Simulation summary

harmonic transition-state theory on optB88-vdW//rev-vdW-DF2 gives the reaction Ru(Me-amd)2(CO)2* → Ru(CH3NC(CH3)NCH2)(Me-amd)(CO)2* + H* on Ru(10-15) precovered with 10.6 B per nm² (1.69 nm² cell, Me-amd: N,N'-dimethylacetamidinate) (remark: the same calculation in rev-vdW-DF2 missed its lab check on clean surfaces' barriers; the barrier may be far too high, as the path may not begin at the reactant's lowest pose; the surface itself rearranges; the search may have missed a lower arrangement of the layer; may be too fast, as any rise to the separated fragments isn't counted) a log10 of the reactive sticking coefficient at 300 °C of 0.0.

harmonic transition-state theory on r2SCAN+rVV10//rev-vdW-DF2 predicts that the reaction Mo(PhMe)2* → Mo(cyclo[C(CH2)CHCHCHCHCH])(PhMe)* + H* on Mo(110) precovered with 9.1 H per nm² (1.75 nm² cell) (remark: the same calculation in rev-vdW-DF2 missed its lab check on clean surfaces' barriers; any barrier to entering the layer is left out; may be too fast, as any rise to the separated fragments isn't counted) has a log10 of the reactive sticking coefficient at 300 °C, neglecting site blocking by the layer of 0.0.

harmonic transition-state theory on rev-vdW-DF2 predicts that the reaction Rh(EtCp)(cod)* → Rh(cyclo[C(CHCH3)CHCHCHCH])(cod)* + H* on Rh(211) precovered with 11.2 H per nm² (1.78 nm² cell, cod: 1,5-cyclooctadiene) (remark: this method missed its lab check on clean surfaces' barriers; may be too fast, as any rise to the separated fragments isn't counted) has a log10 of the reactive sticking coefficient at 300 °C, neglecting site blocking by the layer of 0.0.